Computed values

formula, symmetry, system, method, remark, result
Al4GaP3As2, Cm, "neutral As vacancy (next to 3 Al and 1 Ga), 30-atom cell", DFT (PBEsol), doubtful: it relaxed to a cell whose proportions differ from the given one's by over 8%, net spin magnetization integrated over the cell 0.325 μ_B; maximum local spin moment 0.043 μ_B
RbScHgBr₆, "P312, No. 149", "neutral Br monovacancy (V_Br), 27-atom cell", DFT-LDA, doubtful, net spin magnetization integrated over the cell 0.000 μ_B; maximum local spin moment 0.000 μ_B
chalcopyrite-type ZnSnSb₂, -, "substitutional Mn impurity at the Sn site (Mn_Sn), 25% Mn", DFT (PBEsol), "doubtful: the moment doesn't fit the electron count, so bands are partly filled on this k-mesh", net spin magnetization integrated over the cell 3.468 μ_B; maximum local spin moment 3.580 μ_B
β-GaS, -, "substitutional Pb impurity at the S site (Pb_S), 1 in 16", DD-RSH-CAM, doubtful, net spin magnetization integrated over the cell 0.500 μ_B; maximum local spin moment 0.125 μ_B
CN, "Pnnm, No. 58", "substitutional Ni impurity at the N site (Ni_N), 1 in 24", TM, -, net spin magnetization integrated over the cell 1.002 μ_B; maximum local spin moment 0.304 μ_B
Cs₃FeBr₅, "I4/mcm, No. 140", "substitutional Bi impurity at the Fe site (Bi_Fe), 1 in 4", DFT-LDA, -, net spin magnetization integrated over the cell 13 μ_B; maximum local spin moment 3.446 μ_B
γ-Y2Si2O7, P21/c, "Sb substituting for Si, 1 in 8", DFT (PBEsol), -, net spin magnetization integrated over the cell 1 μ_B; maximum local spin moment 0.233 μ_B
Ge7Si, P1, "Mn substituting for Si, 1 in 4", DFT (PBEsol), -, net spin magnetization integrated over the cell 3 μ_B; maximum local spin moment 3.060 μ_B
YNi₃, "C2/m, No. 12", "substitutional Ta impurity at the Y site (Ta_Y) (16-fold site), 1 in 9", DFT (PBEsol), doubtful: two programs disagree under PBEsol, net spin magnetization integrated over the cell 0.004 μ_B
Sr₂SnO₄, "Pbam, No. 55", "neutral Sr monovacancy (V_Sr), 28-atom cell", r2SCAN+rVV10, -, net spin magnetization integrated over the cell 2 μ_B; maximum local spin moment 0.535 μ_B
SnCl₂, "C2/m, No. 12", "neutral Cl monovacancy (V_Cl) (site 2 of 3), 27-atom cell", SOGGA, -, net spin magnetization integrated over the cell 0.999 μ_B; maximum local spin moment 0.275 μ_B
Ni₃ZnO₇, "R3̄, No. 148", "substitutional N impurity at the O site (N_O) (next to 3 Ni), 1 in 28", DFT (PBEsol), -, net spin magnetization integrated over the cell 1 μ_B; maximum local spin moment 0.330 μ_B
Ca3Gd4O9, R3, "Lu substituting for Ca (site 2 of 3), 1 in 6", r2SCAN meta-GGA, doubtful: this method may have relaxed the cell to another structure than the given one, net spin magnetization integrated over the cell 57 μ_B
In₅Ga₂AsSb₆, "Cm, No. 8", "neutral Ga monovacancy (V_Ga) (next to 4 Sb), 42-atom cell", DFT (PBEsol), "doubtful: the moment doesn't fit the electron count, so bands are partly filled on this k-mesh", net spin magnetization integrated over the cell 0.758 μ_B; maximum local spin moment 0.088 μ_B
MnVP2O8F2, P-1, "neutral O interstitial, 28-atom cell", DFT (PBEsol), -, net spin magnetization integrated over the cell 8 μ_B; maximum local spin moment 3.259 μ_B
Cs₂CuAuCl₆, "I4/mmm, No. 139", "substitutional Se impurity at the Cl site (Se_Cl) (next to 1 Au), 1 in 18", r2SCAN+D3(BJ), -, net spin magnetization integrated over the cell 1 μ_B; maximum local spin moment 0.549 μ_B
Cs2MoCl4Br2, I4/mmm, "Ba substituting for Cs, 1 in 8", HSE06 hybrid DFT, -, net spin magnetization integrated over the cell 9 μ_B
KNa2BO3, Pmmn, "Sr substituting for Na, 1 in 8", HSE06 hybrid DFT, doubtful, net spin magnetization integrated over the cell 0.250 μ_B; maximum local spin moment 0.012 μ_B
Ba₂LaTaO₆, "R3̄, No. 148", "substitutional Ca impurity at the Ta site (Ca_Ta), 1 in 4", rSCAN, -, net spin magnetization integrated over the cell 3 μ_B; maximum local spin moment 0.376 μ_B
wolframite-type ScTaO₄, -, "substitutional Se impurity at the Sc site (Se_Sc), 1 in 4", r2SCAN+D3(BJ), -, net spin magnetization integrated over the cell 1 μ_B
CdAs₂, "I4₁22, No. 98", "substitutional Bi impurity at the Cd site (Bi_Cd), 1 in 8", MS-PBEl, "doubtful: the moment doesn't fit the electron count, so bands are partly filled on this k-mesh", net spin magnetization integrated over the cell 0.581 μ_B; maximum local spin moment 0.114 μ_B
SrCaTi₂N₄, "P4mm, No. 99", "neutral Ti monovacancy (V_Ti) (site 1 of 2), 32-atom cell", AM05+SOC, "doubtful: the moment doesn't fit the electron count, so bands are partly filled on this k-mesh", net spin magnetization integrated over the cell 3.105 μ_B; maximum local spin moment 0.707 μ_B; maximum absolute site-resolved orbital moment m_orb 0.006 μ_B
CrPO₅, "Cc, No. 9", "substitutional vanadium impurity at the Cr site, 1 in 4", DFT (PBEsol), -, net spin magnetization integrated over the cell 3 μ_B; maximum local spin moment 0.787 μ_B
Sm₂MnNiO₆, "P2₁/c, No. 14", "neutral Ni-on-Mn antisite defect (Ni_Mn), 40-atom cell", r2SCAN meta-GGA, -, net spin magnetization integrated over the cell 57 μ_B; maximum local spin moment 4.877 μ_B